Simulation summary

We ran r²SCAN on HSE06 geometries on the (Ge_{Si}–v_{N}) defect complex in beta-silicon nitride (charge -2, spin 1/2, on the N site with 3 Si at a mean 1.74 Å, about Cs symmetry, nucleus: N with 3 Si at 1.71 to 1.78 Å, 3.78 Å from the atom with the most spin, mean of 2 alike) and found that its quadrupole coupling eQVzz/h of ¹⁴N is -2.18 MHz and its net spin on the atom (in its Voronoi cell) is 0.037 electrons.
When Ge on Si's site next to N on O's site in α-quartz SiO2 in P3221 (charge 0, spin 1/2, about C1 symmetry, nucleus: N with 1 Si at 1.71 Å and 1 Ge at 1.80 Å, part of the defect and with the most spin) is calculated with r²SCAN on HSE06 geometries, the quadrupole coupling eQVzz/h of ¹⁴N is 5.11 MHz and the net spin on the atom (in its Voronoi cell) is 0.890 electrons.
We ran r²SCAN on HSE06 geometries on interstitial F next to interstitial F in wurtzite GaN in P63mc (charge -1, spin 1/2, about Cs symmetry, nucleus: N with 3 Ga at 1.90 to 1.96 Å, with the most spin) and found that its quadrupole coupling eQVzz/h of ¹⁴N is 3.78 MHz and its net spin on the atom (in its Voronoi cell) is 0.793 electrons.
We ran r²SCAN on HSE06 geometries on the (F_{O}–v_{Si}) defect complex in sinoite (disilicon dinitride oxide) (charge -2, spin 1/2, about C1 symmetry, nucleus: N with 2 Si at 1.62 to 1.63 Å, 3.0 Å from the atom with the most spin) and found that its quadrupole coupling eQVzz/h of ¹⁴N is -1.13 MHz and its net spin on the atom (in its Voronoi cell) is 0.090 electrons.
We ran r²SCAN on HSE06 geometries on the point defect v_{Al} in wurtzite aluminum nitride in P63mc (charge -1, spin 1, about Cs symmetry, nucleus: N with 4 Al at 1.89 to 1.93 Å, 2.88 Å from the atom with the most spin, mean of 3 alike) and found that its quadrupole coupling eQVzz/h of ¹⁴N is 0.11 MHz and its net spin on the atom (in its Voronoi cell) is 0.037 electrons.
We ran DD-PBE0 on HSE06 geometries on N on O's site next to interstitial H in wurtzite ZnO in P63mc (charge +1, spin 1/2, about Cs symmetry, nucleus: N with 1 H at 1.03 Å and 3 Zn at 1.98 to 2.30 Å, part of the defect and with the most spin) (remark: the sign means little, as η is near 1) and found that its quadrupole coupling eQVzz/h of ¹⁴N is 4.73 MHz.
We ran r²SCAN on HSE06 geometries on C on N's site in BN in F-43m (charge 0, spin 1/2, about C3v symmetry, nucleus: N with 4 B at 1.56 to 1.59 Å, 2.5 Å from the atom with the most spin, mean of 3 alike) and found that its quadrupole coupling eQVzz/h of ¹⁴N is 0.29 MHz and its net spin on the atom (in its Voronoi cell) is 0.053 electrons.
We ran r²SCAN on HSE06 geometries on N on O's site next to Zn on Ga's site in InGaZnO4 in P2/m (Ga and Zn ordered in rows, charge +3, spin 1/2, on the O site with 1 Ga and 3 In at a mean 2.15 Å, about C1 symmetry, nucleus: N with 2 O at 1.34 to 1.35 Å and 1 In at 2.28 Å, part of the defect and with the most spin) and found that its quadrupole coupling eQVzz/h of ¹⁴N is 4.83 MHz and its net spin on the atom (in its Voronoi cell) is 0.608 electrons.
We ran HSE06 on the (H_{i}–N_{i}) defect complex in monoclinic hafnium oxide in P21/c (charge +1, spin 1/2, about C1 symmetry, nucleus: N with 1 H at 1.05 Å, 1 O at 1.35 Å and 4 Hf at 2.18 to 2.83 Å, part of the defect and with the most spin) (remark: this charge is never the stable one; the sign means little, as η is near 1) and found that its quadrupole coupling eQVzz/h of ¹⁴N is -4.81 MHz and its field-gradient asymmetry η is 0.98.
We ran r²SCAN on HSE06 geometries on N on O's site in hexagonal La2O3 in P-3m1 (charge 0, spin 1/2, on the O site with 6 La at a mean 2.73 Å, about D3d symmetry, nucleus: N with 6 La at 2.76 to 2.77 Å and 6 O at 3.14 to 3.15 Å, part of the defect and with the most spin) and found that its quadrupole coupling eQVzz/h of ¹⁴N is 6.19 MHz and its net spin on the atom (in its Voronoi cell) is 0.886 electrons.
When Au on Si's site next to N on Si's site in diamond cubic Si in Fd-3m (charge 0, spin 1, about C3v symmetry, nucleus: N with 3 Si at 1.85 Å, part of the defect, 2.97 Å from the atom with the most spin) is calculated with r²SCAN on HSE06 geometries (remark: the ground state is unsure), the quadrupole coupling eQVzz/h of ¹⁴N is -3.01 MHz and the net spin on the atom (in its Voronoi cell) is 0.015 electrons.